Computed values

DFT (PBEsol) run on Pt2Sn (space group I4/mmm), (100) surface, 7.8 Å film finished: surface energy = 1.5 J/m²
DFT (PBEsol) run on IrBiO₄, (001) thin film, thickness: approx. 7 Å, indexing: ordered cell, substitution: As for outermost Bi finished: mean distance to the nearest neighbour = 1.883 Å, height between the outermost atoms = 6.380 Å, distance from a replaced site to the nearest atom of the rest of the film = 1.793 Å
DFT (PBEsol) run on Ti10Ge3Si3 (space group Amm2), Sb substituting for Si (site 2 of 2), 1 in 6 finished: substitution energy = 0.9 eV
optB88-vdW run on Lu₂HfIn₅ (space group No. 65) (remark: doubtful: it includes the strain energy of another functional's geometry) finished: energy of mixing from Lu3In5 and Hf3In5 in the Cmmm structure = 11.06 meV/atom
DFT (r2SCAN) run on Mg2Y3Sc, (101) film, about 14 Å thick ({301} on the underlying tetragonal axes), with In for the outermost Mg finished: work function = 3.5 eV
hybrid DFT (HSE06) run on In₅GaP₆ (space group No. 8), neutral V_In center (site 3 of 5), 36-atom simulation cell finished: theoretical widest gap near the Fermi level = 1.249 eV, theoretical gap between filled and empty levels = 0.000 eV
r2SCAN+SOC run on ScCu₃Ga₂ (space group No. 194), neutral Hᵢ center, supercell size: 36 atoms, reference: pure elements (remark: doubtful: it includes the strain energy of another functional's geometry) finished: formation energy = -0.3 eV
DFT (r2SCAN) run on MnRhSb (space group No. 216) finished: magnetic moment = 1.2 μB per atom; vs expt.: saturation moment per atom 1.21 μB (C1_b half-Heusler)
DFT (r2SCAN) run on Sc₅Al₃N₈ (space group No. 99), neutral V_Al center (site 2 of 2), 32-atom simulation cell (remark: doubtful: the moment doesn't fit the electron count, so bands are partly filled on this k-mesh) finished: net spin moment of the cell = 2.482 μB, largest spin moment on one atom = 0.619 μB
vdW-DF2 run on (110) W₂Pt₃Pd surface (space group No. 25), 9.0 Å thick film finished: density of states within about 0.2 eV of the Fermi level = 0.582 states/eV per atom
AM05 run on Ba₃Fe₃Si₂TaO₁₄ (space group No. 150) (remark: not the ground state) finished: largest spin moment on one atom = 3.956 μB
r2SCAN+D3(BJ) run on K4Hf5O12 (space group P-3m1), neutral K vacancy (site 2 of 2), 42-atom cell (remark: doubtful: the moment doesn't fit the electron count, so bands are partly filled on this k-mesh) finished: theoretical widest gap near the Fermi level = 3.514 eV, theoretical gap between filled and empty levels = 0.000 eV